InGaZnO<sub>4</sub> (amorphous, quench rate = 3 K/ps), Zn atom (neighbours O at 1.95, 2.00 and 2.05 Å; H at 1.75 Å; nearest metal Ga at 2.94 Å; 1.75 Å from the defect) at an O vacancy holding one H (charge +1; as H on metal; the missing O was bonded to 3 In and 1 Zn; nearest metals Zn at 2.0 Å, In at 2.0 Å, In at 2.7 Å, In at 3.1 Å and Ga at 3.3 Å); r2SCAN (remark: such values missed their lab check; a learned potential made the glass); C_Q (e²qQ/h) of ⁶⁷Zn: 23.1 MHz; EFG asymmetry parameter η: 0.58